Calculated properties

clean (110) facet of rutile-structured TiO₂, ligand transfer O* + BF3 → O-BF2* + F*, which hands F to a top Ti atom (originally bonded to 5 O), simulation cell with a 1.15 nm² cross-section parallel to the surface by r2SCAN+rVV10 (remark: sensitive to the slab's thickness) → d(F–Ti) of the new bond in the product 1.77 Å, d(B–O) of the new bond in the product 1.36 Å